Simulation summary

1. Ta3Te2S4 [P3m1]: r2SCAN+rVV10 formation energy per atom -0.88 eV atom⁻¹
2. SnMg14Sb [P-6m2]: DFT (r2SCAN) formation energy per atom -0.06 eV atom⁻¹
3. Fe7O2F14 [P-1]: r2SCAN+U formation energy per atom -2.39 eV atom⁻¹
4. PbSr5Se6 [C2/m]: r2SCAN+rVV10 formation energy per atom -2.10 eV atom⁻¹
5. LiNb3O8 [Cm]: DFT (r2SCAN) formation energy per atom -2.80 eV atom⁻¹
6. Al3Zn6Ag [P-3m1]: DFT (r2SCAN) formation energy per atom 0.01 eV atom⁻¹
7. ScPS [Pnma]: DFT (r2SCAN) formation energy per atom -1.51 eV atom⁻¹
8. C10H14O5 [Cc]: r2SCAN+rVV10 formation energy per atom -0.42 eV atom⁻¹
9. CuPt3Mg2Si4 [P-4m2]: DFT (r2SCAN) formation energy per atom -0.53 eV atom⁻¹
10. Al4Pt2Ni3 [C2/m]: DFT (r2SCAN) formation energy per atom -0.75 eV atom⁻¹
11. Rh7Hf4Ge6 [Im-3m]: DFT (r2SCAN) formation energy per atom -0.87 eV atom⁻¹
12. MnOAt2 [C2/m]: r2SCAN+U+rVV10 formation energy per atom -0.70 eV atom⁻¹
13. RhLiNa2O4 [P2/m]: DFT (r2SCAN) formation energy per atom -1.47 eV atom⁻¹
14. Ti4Nb3Rh [Pmmm]: DFT (r2SCAN) formation energy per atom -0.17 eV atom⁻¹
15. PbTl2At4 [Cmmm]: r2SCAN+rVV10 formation energy per atom -0.54 eV atom⁻¹
16. In5Zr2 [P4/mbm]: DFT (r2SCAN) formation energy per atom -0.36 eV atom⁻¹
17. PbZnKRb [Amm2]: DFT (r2SCAN) formation energy per atom -0.20 eV atom⁻¹
18. Ni2SrBaP2 [P-3m1]: DFT (r2SCAN) formation energy per atom -0.90 eV atom⁻¹
19. Sn2CoO5 [Cmcm]: r2SCAN+U formation energy per atom -1.74 eV atom⁻¹
20. GaPtSc2 [P21/m]: DFT (r2SCAN) formation energy per atom -1.04 eV atom⁻¹
21. Pd2Sc3Si3 [Cmcm]: DFT (r2SCAN) formation energy per atom -0.98 eV atom⁻¹
22. ordered Hf0.5Zr0.5N [P4/mmm]: DFT (r2SCAN) formation energy per atom -1.91 eV atom⁻¹
23. NaPbCrF6 [P-31c]: r2SCAN+U formation energy per atom -2.91 eV atom⁻¹
24. SnBa2Br [C2/m]: r2SCAN+rVV10 formation energy per atom -1.41 eV atom⁻¹